Computed values

## MgLaNO (space group P4/mmm)
DFT (PBEsol) results
lowest zone-center optical phonon frequency (negative if imaginary): -233.2 cm⁻¹

## ordered In0.5Al0.5N (space group R3m), +3% biaxial strain in the (10-10) plane, other dimensions held
evGW0@r2SCAN results
calculated minimum direct band gap: 1.569 eV
expt.: In0.5Al0.5N (alloy, wurtzite, P63mc): optical gap = 2.56 eV (film, sputtered on sapphire, degenerate n-type 10^20-10^21 cm-3, Burstein-Moss shifted)

## Ga2Si2O7 (space group C2/m)
TM results
cell volume per atom: 10.5 A^3/atom

## Cs2SnBr3ClI2 (space group Fmm2)
r2SCAN meta-GGA results
remark: doubtful
average ε_∞: 3.392
static refractive index n(0) averaged over directions: 1.842

## VTaGe4 (space group C2/m)
r2SCAN meta-GGA results
average of the 10 shortest interatomic distances from the Ta site: 2.760 Å

## Pt2NiAl3 (space group R3m), -0.5% biaxial strain in the (11-20) plane
mBEEF results
N(E) within ~0.2 eV of E_F: 0.465 states/eV per atom

## SrPb2F6 (space group Immm)
HSE06 hybrid DFT results
calculated energy gap: 5.86 eV

## Ca3CoC4 (space group C2/m)
HSE06 hybrid DFT results
calculated energy gap: 0.00 eV

## Ga4P3Sb (space group P3m1)
PBE0-1/3 results
cell volume per atom: 22.1 A^3/atom

## AlBPSb (space group P3m1), +2% biaxial strain in the (0001) plane, other dimensions held
DFT (PBEsol) results
strain energy: 10.51 meV/atom
⟨σ_∥⟩ (tension positive): 4.208 GPa

## NbNiGa (space group F-43m)
PBEsol+DMFT results
calculated energy gap: 0.00 eV

## LiBeP (space group P4/nmm), +0.75% uniaxial strain along [001]
DFT (PBEsol) results
lowest zone-center optical phonon frequency (negative if imaginary): 196.0 cm⁻¹
average lattice thermal conductivity at 300 K: 9.588 W/mK
κ_L (⊥ c, 300 K): 11.85 W/mK
average lattice thermal conductivity of the isotopically pure crystal at 300 K: 9.691 W/mK

## Mg2PbI6 (space group C2/m)
r2SCAN+rVV10 results
calculated energy gap: 2.98 eV

## MgHfIrGa (space group F-43m)
HSE06 hybrid DFT results
remark: without LO-TO splitting
ω_max(Γ): 283 cm⁻¹

## Sc4Au3In (space group R-3m), at 1.5 GPa
HSE06 hybrid DFT results
calculated energy gap: 0.00 eV

## CdP2 (space group P63/mmc)
DFT (PBEsol) results
enthalpy of formation: 0.09 eV/atom

## ordered SnS0.25Te0.75 (space group R-3m), +2% uniaxial strain along [11-20], other dimensions held
PET-OMAD-S (machine-learned potential) results
lowest zone-center optical phonon frequency (negative if imaginary): -37.42 cm⁻¹

## PdPt3Ag (space group C2/c)
PET-OMat-S (machine-learned potential) results
VRH shear modulus G: 45.07 GPa
isotropic Young's modulus in the Voigt–Reuss–Hill (VRH) scheme: 125.3 GPa
Poisson's ratio ν_H in the Hill approximation: 0.390
speed of sound (longitudinal, polycrystalline): 3.864 km/s
polycrystalline transverse sound velocity: 1.640 km/s
Debye temperature Θ_D from the average sound velocity: 219.8 K

## Zr4CN (space group I-4m2)
WC results
calculated energy gap: 0.00 eV

## CdZn5S4Se2 (space group P3m1), at 2 GPa
r2SCAN meta-GGA results
cell volume per atom: 20.9 A^3/atom

## NiCN2 (nickel carbodiimide) (space group R-3m), -4.5% biaxial strain in the (0001) plane, other dimensions held
DFT (PBEsol) results
net magnetic moment μ: 0.00 Bohr magnetons per atom

## Li2Cu (space group P4/mmm)
MACE-MPA-0 (machine-learned potential) results
compression modulus: 28 GPa

## Mg3ZnGe2O8 (space group R-3m)
DFT (PBEsol) results
polycrystalline transverse sound velocity: 4.358 km/s
Debye temperature Θ_D from the average sound velocity: 667.2 K

## In4AsPSb2 (space group Cm)
BEEF-vdW results
compression modulus: 41 GPa

## ZnHfO3 (space group R-3)
SevenNet-0 (machine-learned potential) results
remark: without LO-TO splitting
ω_max(Γ): 634 cm⁻¹

## GaAl3P2As2 (space group Amm2), at 4 GPa
revM06 results
calculated energy gap: 3.18 eV

## CaHN (space group Pnma)
AM05 results
calculated minimum direct band gap: 2.123 eV

## ZrSnSe3Te (space group P3m1)
HSE06 hybrid DFT results
calculated energy gap: 0.00 eV

## SrInZn2Ga (space group Imm2)
SOGGA11 results
enthalpy of formation: -0.37 eV/atom

## FeScF6 (space group R-3), on the lattice of FeAuF6
DFT (PBEsol) results
max. atomic spin moment m_s: 4.067 μB

## ordered W0.25Mo0.75C (space group P-6m2)
r2SCAN meta-GGA results
enthalpy of formation: -0.22 eV/atom

## Fe2Co3Sn (space group P-3m1)
DFT (PBEsol) results
lowest zone-center optical phonon frequency (negative if imaginary): 131.2 cm⁻¹